First-principles data

K₂Ni₃S₄ (Fddd) by r2SCAN meta-GGA => ρ 3.39 g/cm³, energy relative to competing phases -62 meV per atom, energy of cohesion 3.92 eV/atom
RbCuO (I4/mmm) by r²SCAN+rVV10 => ρ 4.30 g/cm³, energy relative to competing phases -55 meV per atom, energy of cohesion 3.68 eV/atom